Calculations on the (10-11) surface of SrOs2O6 [P-31m] (3.4 Å film) with HSE06 hybrid DFT yield a calculated electronic band gap of 0.54 eV.
Calculations on CoNi<sub>3</sub>Cu<sub>2</sub> [#31] with PET-OMat-S (machine-learned potential) yield a formation enthalpy of 0.06 eV per atom.
With HSEsol, we obtain for a (001) film of BaMg2Au (about 13 Å thick (on the ordered crystal's own axes)) a calculated electronic band gap of 0.00 eV.
Calculations on Hf<sub>2</sub>Ni<sub>2</sub>AlSb(100) [#122] (10.5 Å film) with PET-OMat-S (machine-learned potential) yield a surface energy γ of 1.82 J/m2.
Calculations on Mg<sub>2</sub>GeSi<sub>2</sub>O<sub>8</sub>(001) [#12] (22.9 Å film) with MS1 yield a calculated electronic band gap of 3.08 eV.
Calculations on Ta<sub>3</sub>Ni<sub>4</sub>(100) [#139] (4.7 Å film) with SOGGA (remark: doubtful: it includes the strain energy of another functional's geometry) yield a surface energy γ of 3.33 J/m2.
With GW (G0W0 from HSE06), we obtain for Bi<sub>4</sub>SiGeO<sub>10</sub> [#8] an E<sub>onset</sub> (α = 10 μm⁻¹) of 5.631 eV, a reflectivity at 589 nm of 12.75 %, a real refractive index (589 nm) of 2.111, an imaginary part of the refractive index at 589 nm of 0.000, a real refractive index (193 nm) of 3.037 and an imaginary part of the refractive index at 193 nm of 1.085.
With r2SCAN meta-GGA, we obtain for an O<sub>C</sub> center (next to 3 Nb and 3 V) in TaNb<sub>4</sub>VC<sub>3</sub> [#156] (1 in 12) an electronic density of states near the Fermi level (within about 0.4 eV) of 0.413 states/eV per atom.